Computed values

We ran harmonic transition-state theory on r²SCAN+rVV10//rev-vdW-DF2 on OBO(ads) → BO(ads) + O(ads) on the Ru(0001) surface (remark: the same calculation in rev-vdW-DF2 missed its lab check on barriers) and found that its 200 °C forward rate constant, log10(k/s⁻¹) is 1.3, its 300 °C forward rate constant, log10(k/s⁻¹) is 3.3, its 400 °C forward rate constant, log10(k/s⁻¹) is 4.6 and its log10 k_b (s⁻¹ per site, unit coverages) at 300 °C is 3.3.